Formula, Space group, Functional, Remark, ΔHf [eV per atom]
MgCu2GeTe4, I-42m, revTPSS, doubtful: it includes the strain energy of another functional's geometry, -0.2
Ge13C, I-4m2, DFT-PBEsol, -, 0.2
Hf3TiS8, R-3m, PET-OMAD-S (machine-learned potential), -, -1.5
MgCuGa, P-62m, r²SCAN+SOC, -, -0.1
HfZr5Al3N3, Cm, GAM, -, -0.7
ZnSiSb2, I-42d, PET-MAD-S 1.6 (machine-learned potential), -, 0.0
In3BiO7, Cmcm, DFT-PBEsol, -, -1.3
SrIrCuZn, R3m, DFT-HSE06, -, -0.2
stannite-type Cu2CdSiTe4, -, SCAN+rVV10, -, -0.2
Ti2VCu, P42/mmc, DFT-PBEsol, -, 0.0
BaScAu2, P4/mmm, DFT-r2SCAN, -, -0.7
CaSiAs2, I-42d, PET-OMAD-S (machine-learned potential), -, -0.6
V4GaSiN2, P-6m2, DFT-r2SCAN, -, -0.8
ZrTaSi2, Pmc21, PET-OMat-S (machine-learned potential), -, -0.7
Pt4Hg, R-3m, DFT-PBEsol, -, 0.1
YSc2Ga2N5, R-3m, DFT-PBEsol, -, -1.2
Ba4BiSbO8, Cmmm, DFT-PBEsol, -, -2.3
MoGeSi, P4/mmm, vdW-DF2, -, 0.1
TaWCN, Pm, DFT-PBEsol, -, -0.7
Zr2N, R-3m, BLYP, -, -1.3
ZrTiAs2, P-6m2, r²SCAN+rVV10, -, -1.2
Zr2PdGa, P4/mmm, r²SCAN+D3(BJ), -, -0.6
Zr4AuZn3, P4/mmm, DFT-PBEsol, -, -0.3
CuAgCl2, P-4m2, AM05, -, -0.3
TiAg2Zn, I4/mmm, DFT-HSE06, doubtful: it includes the strain energy of another functional's geometry, 0.1
CsGeH3, R3m, DFT-HSE06, -, -0.1
ZnGeO3 ilmenite, -, r²SCAN+rVV10, -, -1.8
Zr2Ru, P-3m1, rev-vdW-DF2, doubtful: it includes the strain energy of another functional's geometry, -0.3
MnRh2Ti, Fm-3m, DFT-PBEsol, -, -0.5
Ba3Au2Cd2As4, P-3m1, DFT (LDA), doubtful: it includes the strain energy of another functional's geometry, -0.8
MgGa2SnO6, P-3m1, rVV10, -, -2.0
Au4Ag2ZnCd, I4/mmm, RPA@r²SCAN, -, -0.1